According to PET-OMat-S (machine-learned potential), Zn6S2SeTe3 (P3m1) has a cell volume per atom of 25.4 Å³/atom. According to HSE06, Y4SeS2 (R-3m) has a cell volume per atom of 24.0 Å³/atom. According to MACE-MPA-0 (machine-learned potential), CoPt7Si2 (I4/mmm) has a cell volume per atom of 15.3 Å³/atom. At the Stillinger-Weber (force field) level, Cd7HgS7Se (R3m) shows a cell volume per atom of 25.2 Å³/atom. At the PET-OMAD-S (machine-learned potential) level, PbCdSeTe (P3m1) shows a cell volume per atom of 35.4 Å³/atom. At the PET-OMAD-S (machine-learned potential) level, Pb4SnSTe4 (I4/mmm) (under uniaxial strain of -2.4% in the [001] direction) shows a cell volume per atom of 31.0 Å³/atom. According to PBEsol, Sb4Te4Se3S (P1) (under uniaxial strain of -3% in the [010] direction) has a cell volume per atom of 28.2 Å³/atom. According to MACE-MPA-0 (machine-learned potential), SnTe3 (P4/mmm) has a cell volume per atom of 32.7 Å³/atom. At the SevenNet-0+D3(BJ) (machine-learned potential) level, In2BiAs (P-4m2) shows a cell volume per atom of 33.2 Å³/atom. At the r²SCAN level, Bi2AlS4Cl (C2/m) shows a cell volume per atom of 23.5 Å³/atom. According to rev-vdW-DF2, Mg4Ta2Pd3Ir3 (P4/mmm) has a cell volume per atom of 15.6 Å³/atom. At the r²SCAN level, Lu2InSi2 (Immm) shows a cell volume per atom of 20.4 Å³/atom.